monoclinic HfO2 (space group P2_1/c), complex of C substituting for O and an O vacancy defect, charge +1, spin 1/2, on the O site with 4 Hf at a mean 2.20 Å and the O site with 3 Hf at a mean 2.08 Å, about C1 symmetry, nucleus: Hf with 5 O at 2.04 to 2.17 Å and 1 C at 2.16 Å, 2.16 Å from the atom with the most spin; DD-PBE0 on HSE06 geometries (remark: this charge is never the stable one); net spin within the atom's Voronoi cell 0.023 electrons
α-quartz SiO2 (space group P3_221), Cu substituting for Si, charge +1, spin 2, about C2 symmetry, nucleus: Si with 4 O at 1.60 to 1.65 Å, 3.08 Å from the atom with the most spin, mean of 2 alike; HSE06 hybrid DFT (remark: a lower, rearranged state exists); net spin within the atom's Voronoi cell 0.001 electrons; atomic s spin population ρs (PAW sphere) -0.002 electrons; spin-up minus spin-down p occupation in the atom's PAW sphere -0.003 electrons; d-projected spin magnetization within the atom's PAW sphere 0.003 electrons
diamond cubic Si (space group Fd-3m), Pt on Si's site next to interstitial O, charge +1, spin 1/2, about Cs symmetry, nucleus: Si with 1 Pt at 2.33 Å and 3 Si at 2.35 to 2.37 Å, 2.33 Å from the atom with the most spin; r²SCAN on HSE06 geometries (remark: probably depends on the cell's size); net spin within the atom's Voronoi cell 0.104 electrons
zinc-blende Si0.5Ge0.5, complex of a Ge vacancy defect and interstitial F, an ordered alloy, charge -2, spin 1/2, about Cs symmetry, nucleus: Si with 1 F at 1.62 Å and 3 Si at 2.33 to 2.34 Å, part of the defect, 4.12 Å from the atom with the most spin; r²SCAN on HSE06 geometries; net spin within the atom's Voronoi cell 0.002 electrons
β-Si3N4 (space group P6_3/m), complex of a Si-on-N antisite and a N vacancy defect, charge -1, spin 1/2, on the N site with 3 Si at a mean 1.74 Å and the N site with 3 Si at a mean 1.74 Å, about C1 symmetry, nucleus: Si with 3 N at 1.75 to 1.77 Å, with the most spin; HSE06 hybrid DFT (remark: this charge is never the stable one); net spin within the atom's Voronoi cell 0.380 electrons; atomic s spin population ρs (PAW sphere) 0.080 electrons; spin-up minus spin-down p occupation in the atom's PAW sphere 0.116 electrons; d-projected spin magnetization within the atom's PAW sphere 0.005 electrons
β-SiC, B substituting for C, 3C polytype, charge 0, spin 1/2, about C1 symmetry, nucleus: Si with 3 C at 1.87 to 1.88 Å and 1 B at 2.02 Å, 2.02 Å from the atom with the most spin; DD-PBE0 on HSE06 geometries; net spin within the atom's Voronoi cell 0.119 electrons
diamond (C), substitutional Cl atom, charge -1, spin 1, about C2v symmetry, nucleus: C with 4 C at 1.53 to 1.59 Å, 3.7 Å from the atom with the most spin, mean of 2 alike; r²SCAN on HSE06 geometries; net spin within the atom's Voronoi cell 0.013 electrons